Calculated properties

Compound, Space group, Theory, Harmonic mean of the directional hole effective masses [mₑ], VRH shear modulus G [GPa], Young's modulus (Voigt–Reuss–Hill average) [GPa], Elastic tensor component C11 [GPa], Elastic tensor component C12 [GPa]
Ba4CaO5, I4/m, GGA-PBEsol, 0.922, 39.70, 101.9, 135.8, 54.70